a (0001)-cut slab of B4 (wurtzite, P63mc) AlN with 6 cationic layers and vacuum on both sides (2×2 in-plane cell, positive termination decorated with Cl⁻ and negative termination with H⁺, 2 of each per 33 Å²) was studied in one-shot HSE06 on r²SCAN+rVV10 orbitals and geometries (remark: not checked against measurements; includes the effect of the field from its faces' net charge), where its surface excess energy per unit area relative to the parent crystal and gaseous HCl at 0 K, averaged over both sides equals 0.897 J/m² and its formation energy from bulk wurtzite (P63mc) and free HCl molecules at 0 K equals 155.6 meV per cation. Within r²SCAN on r²SCAN+rVV10 geometries, a Pca2_1 Hf₀.₅Zr₀.₅O₂ (010) slab in vacuum (2 cation layers) (polar axis along c, alternating Hf and Zr planes, clean surfaces) (remark: not checked against measurements; the film left that phase as it relaxed, and what it became depends on the search) is found to have a surface excess energy per unit area relative to the parent crystal, averaged over both sides of 1.732 J/m², a ΔE_tot w.r.t. the bulk P21/c phase of 1490.6 meV per cation and an absolute value of the vacuum-level discontinuity across the film of 0.00 eV. Within one-shot HSE06 on r²SCAN+rVV10 orbitals and geometries, a Pca2_1 HfO₂ (001) slab in vacuum (2 cation layers) (polar axis along c, uptake of 2 H₂O per face per 26 Å² cell, face polarity as cut) (remark: not checked against measurements; the film left that phase as it relaxed, and what it became depends on the search) is found to have a surface excess energy per unit area relative to the parent crystal and gaseous H₂O at 0 K, averaged over both sides of -0.116 J/m² and a relative energy ΔE taking the bulk m-phase (P21/c) and isolated H₂O at 0 K as zero of -22.6 meV per cation. Within one-shot HSE06 on r²SCAN+rVV10 orbitals and geometries, a Pca2_1 ZrO₂ (111) slab in vacuum (3 cation layers) ([001] polar axis, adsorbate-free, equilibrium in-plane lattice, areas and face polarity taken before relaxation) (remark: not checked against measurements; the film left that phase as it relaxed, and what it became depends on the search) is found to have a surface excess energy per unit area relative to the parent crystal, averaged over both sides of 0.944 J/m² and a ΔE_tot w.r.t. the bulk P21/c phase of 511.7 meV per cation. Within HSE06 on r²SCAN+rVV10 geometries, a free-standing (10-11) film of 3 cation layers cut from hexagonal (P-3m1) La2O3 (hkl relative to a 3.9 Å × 3.9 Å × 6.1 Å cell, unpassivated) (remark: not checked against measurements; the film left that phase as it relaxed, and what it became depends on the search) is found to have a surface excess energy per unit area relative to the parent crystal, averaged over both sides of 1.053 J/m², an energy relative to the bulk hexagonal (P-3m1) phase of 599.2 meV per cation and an absolute value of the vacuum-level discontinuity across the film of 0.88 eV. Within HSE06 on r²SCAN+rVV10 geometries, a (0001)-cut slab of B4 (wurtzite, P63mc) GaN with 2 cationic layers and vacuum on both sides (2×2 cell, with 1 × (N³⁻ added on the positive face and N³⁻ taken off on the negative face) per 35 Å² cell, faces named by its polarization as cut) (remark: not checked against measurements; the film left that phase as it relaxed, and what it became depends on the search; the phase may yet survive in DFT) is found to have a surface excess energy per unit area relative to the parent crystal, averaged over both sides of 2.285 J/m², a relative energy (bulk P63mc wurtzite taken as zero) of 1252.9 meV per cation and a vacuum level offset ΔE_vac (positive polar face minus negative polar face) of -0.52 eV. Within LDA on r²SCAN+rVV10 geometries, an unsupported (001) nanosheet of 2 cation layers taken from the Pbcn polymorph of GeO₂ (isostructural with α-PbO₂) (hkl relative to a 4.3 Å × 5.3 Å × 4.8 Å cell, unpassivated) (remark: not checked against measurements; the film left that phase as it relaxed, and what it became depends on the search) is found to have a surface excess energy per unit area relative to the parent crystal, averaged over both sides of 1.196 J/m², an energy above the bulk P42/mnm rutile phase of 946.5 meV per cation and an absolute value of the vacuum-level discontinuity across the film of 0.00 eV.